Mo on Al's site near the interface of amorphous Al2O3 on monolayer MoS2 (2.9 Å into the amorphous Al2O3 from interface 1, at a site bonded to 4 O) was studied in r²SCAN+rVV10 (remark: one site in one model; not converged with the cell's size; the same calculation in HSE06 missed its lab check), where its trap energy above the valence band of 1L MoS2, +2/+1 transition equals 1.35 eV.